Compound, Symmetry, System, Method, Remark, Result
rearranged a-Si3N4 slab with NH2 and NH species, -, "one impact of a neutral 25 eV Ar atom, incident along the normal, aimed at a point 0.1 Å from the highest Si atom, on a line that passes 0.60 Å from H 0.7 Å above the top and 0.66 Å from N at the top, slab at 0 K, depths below the host's highest atom, negative above it", r²SCAN molecular dynamics, "one trajectory, not a mean; a learned potential made the glass", nearest-neighbor distance dNN of the projectile at 36.8 fs 2.36 Å; nearest-neighbor distance dNN of the projectile at 50.7 fs 2.11 Å; nearest-neighbor distance dNN of the projectile at 80.8 fs 2.53 Å; nearest-neighbor distance dNN of the projectile at 108.7 fs 2.57 Å; nearest-neighbor distance dNN of the projectile at 153.9 fs 2.85 Å; nearest-neighbor distance dNN of the projectile at 174.7 fs 3.50 Å
Cd1 Zr1, P4/nmm, -, r²SCAN + Boltzmann transport with electron-phonon scattering, this method missed its lab check on Hall coefficients for a constant mean free path, "ordinary low-field Hall coefficient RH for B ∥ a at 295 K (negative for electrons) 9.05 ×10⁻¹⁰ m³/C; ordinary weak-field Hall coefficient at 295 K with the field along the c axis (negative for electron-like carriers) 1.59 ×10⁻¹⁰ m³/C; direction-averaged ordinary low-field Hall coefficient RH at 295 K (negative for electrons) 6.57 ×10⁻¹⁰ m³/C; Hall mobility μH limited by electron-phonon scattering (T = 295 K, from orientationally averaged quantities) 22 cm²/Vs"
NiAl, Pm-3m, "free-standing 0.94 nm diameter [110] nanowire, 24 atoms per repeat, as Al12Ni12", PBEsol on rescaled r²SCAN geometries, -, "electronic density of states at the Fermi energy, N(EF) 0.543 states/(eV atom)"
SrVO3/t-KNbO3 (P4mm)/SrVO3 (001) junction with VO2-terminated electrodes at zero bias (short circuit), -, "17 cation planes thick, ending in KO, cubic perovskite SrVO3 strained to fit the film, abrupt single-domain model, at the interface that the polarization points toward", r²SCAN+rVV10, not checked against measurements, O(film)–V(electrode) contacts per unit interface area 6.3 per nm²; length of the shortest contact between oxygen in the film and vanadium in the electrode 1.95 Å; mean interfacial bond length between film O and electrode V 1.95 Å; K(film)–O(electrode) contacts per unit interface area 25.4 per nm²; length of the shortest contact between potassium in the film and oxygen in the electrode 2.76 Å; mean interfacial bond length between film K and electrode O 2.76 Å
reaction [Hf(OH)4(H2O)2] + HSO3⁻ + H⁺ ⇌ [Hf(SO3)(OH)2(H2O)3] + H2O in aqueous solution, -, "ligand, in any protonation state: sulfite", ωB97M-V/SMD//B3LYP-D4 with no outer waters and a literature proton hydration energy, "not checked against measurements, and ωB97M-V/SMD's mean absolute error on binding constants is 8.1 log units", log10(Keq) at T = 25 °C 8.7; standard Gibbs free energy of reaction at 25 °C -49.8 kJ mol⁻¹
monoclinic zirconium dioxide, -, Al_Zr center, DD-RSH-CAM, this method missed its lab check, ε(+/-) − Ev 2.08 eV; Ec − ε(+/-) 4.21 eV
bcc molybdenum, -, "Sn_Mo–V_Mo center, ground-state configuration along the migration path", RPBE, the same calculation in PBEsol missed its lab check, trace of the relaxation volume tensor -1.6 Å3
clean (110) surface of tungsten in comparison with amorphous SiO2 bearing 4.1 OH per square nanometer, -, "initial uptake of methoxo(methyl)bis(methylcyclopentadienyl)hafnium after the inhibitor acetic acid (100 Pa; a full layer wherever it stays), 10 Pa precursor partial pressure", transition-state theory on rev-vdW-DF2//r²SCAN+rVV10 (no better than guessing on published processes), "this method missed its lab check on sticking probabilities; first steps on ideal surfaces, not a film's selectivity; one patch of a glass that a learned potential made; the reference surface relaxed to a lower form; the slab has a lower form; this approach missed its lab check on selectivity; uptake on SiO2 may be too low; uptake on W(110) is rough", log10[uptake rate on W(110) / uptake rate on SiO2] at 150 °C -40.2
aqueous cleavage of the Hf-O bond of Hf(OH)3-OY(OH)2(H2O) (a cluster model of doped or mixed HfO2) by HF, -, "with 3 extra explicit water molecules and 1 M etchant, route where the new group first attaches to the metal", PBE0-D3(BJ)/SMD//B3LYP-D4, "this method missed its lab check; the metal has fewer neighbors than in many solids, so may react far more easily than its film; the metal may hold too few waters; ωB97M-V's barriers on metals are below measured ones; forms with a further bridge, which can be much lower, were left out", "overall free-energy barrier ΔG‡ (25 °C, largest climb from the reactants or any earlier minimum) 54.4 kJ mol⁻¹; per-bond log10 TST rate (rate in s⁻¹) for 1 M etchant at T = 25 °C 3.3"
clean Ru(0001), -, "reaction CoCp(CO)2 → Co(C5H5)(CO)* + CO* (CoCp(CO)2 = dicarbonyl(cyclopentadienyl)cobalt) at a full inhibitor layer of butanethiol (bound by BuSH → C4H9S* + ½ H2; 5.7 per nm²), at a gas pressure of 10 Pa, in a 1.57 nm² simulation cell", transition-state theory on optB88-vdW//r²SCAN+rVV10, "not checked against measurements; a spectator ligand has slipped on or left its metal; the inhibitors move aside, over an unknown barrier; the top may be a constrained point on the way into the layer; with estimated vibrations", "lg(k/s⁻¹) for the reaction starting from the adsorbed state, 250 °C -15.8"
diamond cubic silicon, -, "diffusion of the B_Si-V_Si complex, path: the lowest for long-range travel, charge -1", DFT (r2SCAN), a rival form or path lies close; this method missed its lab check, "migration volume ΔVm = ∂Em/∂P -10.0 Å3; strain derivative of the migration barrier for biaxial strain in the (001) plane (tensile positive), minimum over orientations 67 meV/%; dE_m/dε for in-plane biaxial strain, (001) plane (ε > 0 in tension, max. over orientations) 95 meV/%; minimum strain derivative of the migration barrier over orientations, uniaxial stress along [110] (tensile strain positive) -88 meV/%; upper limit over orientations of the slope of hopping barrier versus tensile strain, uniaxial loading along [110] 178 meV/%"
H_i in a-InGaZnO4 (quench rate 3 K/ps), -, "averaged over samples, Fermi level at EC, chemical potential from ½H2", hybrid DFT (HSE06), "a learned potential made the glass; the activation energy is too high, to judge by measurements", "E_form,min + E_mig (long-range), charge +1 0.36 eV"
breaking of the germanium-germanium bond in Ge(GeH3)2F-GeH3 (a molecular model of germanium) by the HF2⁻ ion in water, -, "with 3 extra explicit water molecules and 1 M etchant, via an associative route", ωB97M-V/C-PCM//B3LYP-D4, "this method missed its lab check; no saddle was found, so a constrained structure stands in for it", Gibbs free energy change at 25 °C from the separated reactants to transition state 1 (Ge-F bond-forming step) 49.1 kJ mol⁻¹
Al22 Mo5, Fdd2, -, r²SCAN+rVV10//rev-vdW-DF2, not checked against measurements, "Gibbs energy of formation, harmonic approximation, 200 °C -0.252 eV/atom; Gibbs energy of formation, harmonic approximation, 300 °C -0.247 eV/atom; Gibbs energy of formation, harmonic approximation, 400 °C -0.242 eV/atom"
clean W(110), -, "reaction [C2H6N]* + Hf(OtBu)4 → OtBu* + [C2H6N]Hf(OtBu)3 (Hf(OtBu)4 = tetrakis(tert-butoxo)hafnium) at a full inhibitor layer of bis(dimethylamino)dimethylsilane (bound by SiMe2(NMe2)2 → SiC4H12N* + C2H6N*; 1.3 per nm²), lateral cell area: 1.48 nm²", rev-vdW-DF2//r²SCAN+rVV10, "not checked against measurements; from a constrained structure, not a true saddle", ETS relative to the separated reactants 3.80 eV; transition-state energy relative to the adsorbed state 4.56 eV
bare TiN(100), -, "reaction Ru(EtCp)2 → C14H17Ru* + H* (by C-H scission, on the surface's metal atoms; Ru(EtCp)2 = bis(ethylcyclopentadienyl)ruthenium) at a full inhibitor layer of trimethoxy(propyl)silane (bound by Si(nPr)(OMe)3 → SiC5H13O2* + CH3O*; 1.7 per nm²), 1.78 nm² cell", optB88-vdW//r²SCAN+rVV10, "not checked against measurements; from a constrained structure, not a true saddle; other bonds change too", "ETS relative to the separated reactants 1.47 eV; ETS(inhibited) − ETS(uninhibited), each at its best site 1.26 eV"
vitreous MgSiO3, -, "reaction Mg-O + HF → Mg-F + H-O of one molecule with one Mg-O bond, lowest among the bonds of this kind examined", PBE0-D3(BJ) on r²SCAN+rVV10 geometries, the same calculation in r2SCAN+rVV10 missed its lab check on reaction energies; a learned potential made the glass; the search is unsure in glasses with a metal, E(product) − E(empty glass) − E(free molecule) -1.61 eV
gas-phase dissociation GaMePh⁻ → GaMe + Ph⁻, -, -, ωB97M-V//ωB97X-D3(BJ), not checked against measurements, 0 K dissociation energy 1.98 eV
the gas-phase dissociative ionization e⁻ + Ti(OH) → Ti + OH⁺ + 2 e⁻, -, -, CCSD(T)//ωB97X-D3(BJ), not checked against measurements; a ground state's spin is unsure, thermodynamic threshold energy at 0 K 17.29 eV
(0001)-oriented LaF3 surface, -, "reaction La* + F* + HCl(g) → LaCl* + HF(g) at a top La atom (originally bonded to 9 F), lateral cell area of 1.33 nm²", HSE06-D3(BJ)//r²SCAN+rVV10, not checked against measurements, ΔE_uptake of the ligand -0.30 eV
wurtzite AlN co-doped with Zn (12.5% of cation sites) and Mo (4.17% of cation sites), -, "σ = 0, Al40Zn6Mo2N48 SQS (one configuration), lowest path found for P reversal of 48 f.u., no constraint on the path", HSE06 on r²SCAN+rVV10 geometries, not checked against measurements, polarization switching barrier 80.5 meV per formula unit
gas-phase reaction SnMe4 + H2S → SnMe3(SH) + CH4, -, -, PBE0-D3(BJ), -, absolute wavenumber of the transition state's imaginary normal mode 1174 cm-1; transition-state S-H bond length (bond being broken) 1.757 Å; transition-state Sn-C bond length (bond being broken) 2.407 Å; forming C-H bond length in the transition state 1.355 Å; forming Sn-S bond length in the transition state 2.978 Å
gaseous SbH2(OMe), -, name: dihydrido(methoxo)antimony, PBE0-D3(BJ)//ωB97X-D3(BJ), not checked against measurements, ionization energy without geometry relaxation 9.76 eV; AIE 8.92 eV; electron affinity (adiabatic) 0.11 eV; vertical photodetachment energy of the anion 0.55 eV
amorphous In-Ga-Zn oxide (In:Ga:Zn = 1:3:2), -, "Ga atom (bonded to 4 O at 1.83 to 1.88 Å), defect-free, quenched sample 2", DFT (r2SCAN), such values missed their lab check; a learned potential made the glass, gallium-71 quadrupolar coupling C_Q -13.0 MHz; EFG tensor asymmetry 0.72